First-principles data

Q: What does DFT-HSE06 give for polar o-Hf0.75Zr0.25O2 with 6.25% of the cations replaced by Sc and 1.56% of the O sites left vacant as compensation (fully relaxed Hf23Zr7Sc2O63 supercell, one special quasi-random structure) (remark: not checked against measurements)?
A: The Hill average of the bulk modulus, K_H is 214 GPa and the Hill shear modulus, G_H is 110 GPa.

Task: estimate the DFT (LDA) result for La,Nb-codoped polar orthorhombic HfO2 (Pca2₁) with 6.25% La and 6.25% Nb on the cation sites (fully relaxed Hf28La2Nb2O64 supercell, one special quasi-random structure) (remark: not checked against measurements).
Answer: Hill average of the bulk modulus, K_H 226 GPa and Hill shear modulus, G_H 110 GPa

Task: estimate the DFT-r2SCAN result for polar orthorhombic (Pca21) ZrO2 with Sn on 6.25% of the cation sites (stress-free, one quasi-random Zr30Sn2O64 cell) (remark: not checked against measurements).
Answer: Hill average of the bulk modulus, K_H 177 GPa and Hill shear modulus, G_H 101 GPa

Q: What does DFT-r2SCAN give for Hf0.25Zr0.75O2 (Pca2₁) doped with Ce at 6.25% of the cation sublattice (fully relaxed Zr23Hf7Ce2O64 supercell, one special quasi-random structure) (remark: not checked against measurements)?
A: The Hill average of the bulk modulus, K_H is 206 GPa and the Hill shear modulus, G_H is 104 GPa.

Q: What does r2SCAN+rVV10 give for P21/c Hf0.5Zr0.5O2 with 9.38% of the cations replaced by Ti (fully relaxed Zr15Hf14Ti3O64 supercell, one special quasi-random structure) (remark: not checked against measurements)?
A: The Hill average of the bulk modulus, K_H is 174 GPa and the Hill shear modulus, G_H is 94 GPa.

Q: What does r2SCAN+rVV10 give for Lu-doped tetragonal (P42/nmc) HfO2 with Lu on 18.8% of cation sites and compensating vacancies on 4.69% of O sites (fully relaxed Hf26Lu6O61 supercell, one special quasi-random structure) (remark: not checked against measurements; the tetragonal cell is distorted, and is tetragonal only on average; nearer to cubic than to tetragonal)?
A: The Hill average of the bulk modulus, K_H is 216 GPa and the Hill shear modulus, G_H is 84 GPa.

Task: estimate the r2SCAN+rVV10 result for polar o-HfO2 with 18.8% of the cations replaced by Y and 4.69% of the O sites left vacant as compensation (fully relaxed Hf26Y6O61 supercell, one special quasi-random structure) (remark: not checked against measurements; the polar phase is strongly distorted).
Answer: Hill average of the bulk modulus, K_H 214 GPa and Hill shear modulus, G_H 93 GPa

Task: estimate the DFT-r2SCAN result for In,Ta-codoped polar orthorhombic ZrO2 (Pca2₁) with 3.12% In and 3.12% Ta on the cation sites (fully relaxed Zr30InTaO64 supercell, one special quasi-random structure) (remark: not checked against measurements).
Answer: Hill average of the bulk modulus, K_H 200 GPa and Hill shear modulus, G_H 105 GPa

Task: estimate the r2SCAN+rVV10 result for polar o-ZrO2 with 18.8% of the cations replaced by Yb and 4.69% of the O sites left vacant as compensation (fully relaxed Zr26Yb6O61 supercell, one special quasi-random structure) (remark: not checked against measurements; the polar phase is strongly distorted).
Answer: Hill average of the bulk modulus, K_H 199 GPa and Hill shear modulus, G_H 85 GPa

Task: estimate the DFT-r2SCAN result for cation–anion codoped Pca2₁ HfO2 (Al on 3.12% of cation sites, F on 1.56% of anion sites) (fully relaxed Hf31AlO63F supercell, one special quasi-random structure) (remark: not checked against measurements).
Answer: Hill average of the bulk modulus, K_H 211 GPa and Hill shear modulus, G_H 112 GPa

Task: estimate the DFT-PBEsol result for polar o-ZrO2 with 18.8% of the cations replaced by Gd and 4.69% of the O sites left vacant as compensation (fully relaxed Zr26Gd6O61 supercell, one special quasi-random structure) (remark: not checked against measurements; the polar phase is strongly distorted; a more distorted form of the stress-free polar phase is lower).
Answer: Hill average of the bulk modulus, K_H 189 GPa and Hill shear modulus, G_H 76 GPa

Task: estimate the r2SCAN+rVV10 result for Al/Nb co-substituted HfO2 (monoclinic, P21/c) with cation fractions of 12.5% and 12.5%, respectively (fully relaxed Hf24Al4Nb4O64 supercell, one special quasi-random structure) (remark: not checked against measurements).
Answer: Hill average of the bulk modulus, K_H 211 GPa and Hill shear modulus, G_H 94 GPa

Task: estimate the DFT (LDA) result for polar orthorhombic (Pca21) HfO2 with Al on 6.25% of the cation sites, compensating vacancies on 1.56% of the O sites and uncompensated vacancies on 1.56% of the O sites (stress-free, one quasi-random Hf30Al2O62 cell) (remark: not checked against measurements).
Answer: Hill average of the bulk modulus, K_H 227 GPa and Hill shear modulus, G_H 105 GPa

Q: What does r2SCAN+rVV10 give for monoclinic ZrO2 (P21/c) with compensating vacancies on 1.56% of the O sites and 6.25 cat.% La successively filling adjacent cation planes perpendicular to the b axis of the polar phase (Zr30La2O63 supercell, zero stress) (remark: not checked against measurements)?
A: The Hill average of the bulk modulus, K_H is 152 GPa and the Hill shear modulus, G_H is 86 GPa.

Task: estimate the DFT-PBEsol result for La,Ge-codoped polar orthorhombic (Pca2_1) Hf0.5Zr0.5O2 with La on 12.5% and Ge on 6.25% of the cation sites and compensating vacancies on 3.12% of the O sites (fully relaxed Hf13Zr13La4Ge2O62 supercell, one special quasi-random structure) (remark: not checked against measurements).
Answer: Hill average of the bulk modulus, K_H 178 GPa and Hill shear modulus, G_H 71 GPa

Q: What does r2SCAN+rVV10 give for Te-doped tetragonal HfO2 (P42/nmc) with 12.5% of the cation sites substituted (fully relaxed Hf28Te4O64 supercell, one special quasi-random structure) (remark: not checked against measurements; the tetragonal cell is distorted, and is tetragonal only on average)?
A: The Hill average of the bulk modulus, K_H is 149 GPa and the Hill shear modulus, G_H is 68 GPa.